Calculated properties

crystal & system & functional & remark & thermochemical onset at 0 K [eV] \\
\hline
gas-phase dissociative ionization e⁻ + TeCl(OtBu) → TeCl⁺ + OtBu + 2 e⁻ & - & ωB97M-V//ωB97X-D3(BJ) & not checked against measurements & 11.15 \\
dissociative electron attachment to gas-phase InCl₂(NC₄H₈) yielding InCl(NC₄H₈)⁻ + Cl & ligand: pyrrolidino & CCSD(T)//ωB97X-D3(BJ) & not checked against measurements & 1.11 \\
gas-phase dissociative electron attachment e⁻ + MoCl₅(hmds) → MoCl₅⁻ + hmds & hmds: bis(trimethylsilyl)amido & ωB97M-V//ωB97X-D3(BJ) & not checked against measurements; far from the other functionals; the double hybrid and the other functionals disagree & -3.06 \\
gas-phase dissociative electron attachment e⁻ + LaPhCl2 → LaPhCl⁻ (rearranged) + Cl & - & r2SCAN-D4//ωB97X-D3(BJ) & not checked against measurements & 4.36 \\
e + Nb(SiH₃)Cl₄ → Cl + Nb(SiH₃)Cl₃+ + 2e (dissociative ionization, gas phase) & - & CCSD(T)//ωB97X-D3(BJ) & not checked against measurements & 10.94 \\
the gas-phase dissociative ionization e⁻ + SiH2(NMe2) → SiH2 + NMe2⁺ (rearranged) + 2 e⁻ & - & B2GP-PLYP-D3(BJ)//ωB97X-D3(BJ) & not checked against measurements & 8.79 \\
gas-phase dissociative electron attachment e⁻ + FeCp2 → FeCp⁻ + Cp & - & CCSD(T)//ωB97X-D3(BJ) & not checked against measurements; some of this molecule's thresholds have a large triples correction & 4.19 \\
the gas-phase ion-pair formation e⁻ + SnMe3(NiPr2) → SnMe3⁻ + NiPr2⁺ (rearranged) + e⁻ & - & PBE0-D3(BJ)//ωB97X-D3(BJ) & not checked against measurements & 5.69 \\
the gas-phase dissociative ionization e⁻ + CoCp(CO)(NMe3) → CoCp(CO)⁺ + NMe3 + 2 e⁻ & - & B2GP-PLYP-D3(BJ)//ωB97X-D3(BJ) & not checked against measurements; a ground state's spin is unsure; spin-contaminated & 7.73 \\
gas-phase dissociative ionization e⁻ + CoCp(vtms) → CoCp + SiMe3(vinyl)⁺ + 2 e⁻ & vtms: vinyltrimethylsilane & B2GP-PLYP-D3(BJ)//ωB97X-D3(BJ) & not checked against measurements; spin-contaminated & 10.65 \\
gas-phase dissociative electron attachment e⁻ + Hf(OMe)4(PMe3) → Hf(OMe)4⁻ + PMe3 & - & B2GP-PLYP-D3(BJ)//ωB97X-D3(BJ) & not checked against measurements & 1.42 \\
gas-phase dissociative ionization e⁻ + Mg(OH)(Me-amd) → Mg(Me-amd)⁺ + OH + 2 e⁻ & Me-amd: N,N'-dimethylacetamidinato & B2GP-PLYP-D3(BJ)//ωB97X-D3(BJ) & not checked against measurements & 10.67 \\
gas-phase dissociative ionization e⁻ + AlCl2(NMe2) → AlCl2 + NMe2⁺ (rearranged) + 2 e⁻ & - & CCSD(T)//ωB97X-D3(BJ) & not checked against measurements & 9.81 \\
gas-phase dissociative electron attachment e⁻ + SeH(NEt2) → SeH⁻ + NEt2 & - & B2GP-PLYP-D3(BJ)//ωB97X-D3(BJ) & not checked against measurements & -0.08 \\
gas-phase dissociative ionization e⁻ + Zr(SiMe3)(OMe)3 → Zr(OMe)3 + SiMe3⁺ + 2 e⁻ & - & PBE0-D3(BJ)//ωB97X-D3(BJ) & not checked against measurements & 8.69 \\
the gas-phase dissociative ionization e⁻ + Ge(allyl)Cl3 → Ge(allyl)Cl2 + Cl⁺ + 2 e⁻ & - & CCSD(T)//ωB97X-D3(BJ) & not checked against measurements & 16.91 \\